Simulation summary

HSE06, on the structure from r²SCAN+U, of the electrons alone, at long wavelengths run on MnO12V5 in C2, monoclinic finished: refractive index n = 2.818, birefringence Δn = 0.123